Simulation summary

Q: What does HSE give for monoclinic scandium selenide Sc₂Se₃ (C2/m)?
A: The formation energy is -1.90 eV per atom.

Q: What does PET-MAD-S 1.6 (machine-learned potential) give for tetragonal SrBaSbF (P4/nmm)?
A: The formation energy is -2.27 eV per atom.